DFT results

When FeAu7 (Fm-3m) is calculated with PET-OMat-S (machine-learned potential) (remark: not the ground state), the lowest optical phonon at the zone centre (negative if imaginary) is 36.92 cm⁻¹.

When WCo$_{7}$ (P4/mmm, no. 123) is calculated with SevenNet-l3i5 (machine-learned potential), the lowest optical phonon at the zone centre (negative if imaginary) is 81.55 cm⁻¹.

We ran PBE+D3(BJ) on cubic perovskite rubidium trifluorocadmate and found that its lowest optical phonon at the zone centre (negative if imaginary) is 62.32 cm⁻¹, its mean electronic relative permittivity is 2.396, its long-wavelength refractive index (mean over directions) is 1.548 and its birefringence (extraordinary less ordinary index) is 0.000.

When ordered In$_{0.5}$Al$_{0.5}$N (R-3m, no. 166) is calculated with PET-MAD-S 1.6+D3(BJ) (machine-learned potential), the lowest optical phonon at the zone centre (negative if imaginary) is 199.8 cm⁻¹.

We ran GGA-PBEsol on CsRbYTlCl$_{6}$ (F-43m, no. 216) and found that its lowest optical phonon at the zone centre (negative if imaginary) is -56.26 cm⁻¹.

When ordered PbGe$_{0.5}$Si$_{0.5}$O$_{4}$ (Cmm2, no. 35) is calculated with MACE-MPA-0 (machine-learned potential), the lowest optical phonon at the zone centre (negative if imaginary) is 78.25 cm⁻¹.

When LiInBr$_{2}$I$_{2}$ (P2/m, no. 10) is calculated with MACE-MPA-0+D3(BJ) (machine-learned potential), the lowest optical phonon at the zone centre (negative if imaginary) is 57.36 cm⁻¹.

When CuAu-ordered In$_{0.5}$Ga$_{0.5}$Sb (P-4m2, no. 115) (under uniaxial strain of +1.2% in the [100] direction) is calculated with GGA-PBEsol, the lowest optical phonon at the zone centre (negative if imaginary) is 41.88 cm⁻¹.

When TaN (tantalum(III) nitride) (P6$_{3}$/mmc, no. 194) is calculated with PET-MAD-S 1.6 (machine-learned potential), the lowest optical phonon at the zone centre (negative if imaginary) is 126.8 cm⁻¹.

When MgHg$_{2}$N$_{2}$ (I4/mcm, no. 140) is calculated with PET-OMat-S (machine-learned potential), the lowest optical phonon at the zone centre (negative if imaginary) is -173.9 cm⁻¹.

When YScN$_{2}$ (P4/mmm, no. 123) (ε = +1.6% along [110], all other strain components zero) is calculated with GGA-PBE, the lowest optical phonon at the zone centre (negative if imaginary) is -198.1 cm⁻¹.

When ZrRu$_{3}$C (Pm-3m, no. 221) (external pressure of 4 GPa) is calculated with PBE+rVV10L, the lowest optical phonon at the zone centre (negative if imaginary) is 166.3 cm⁻¹.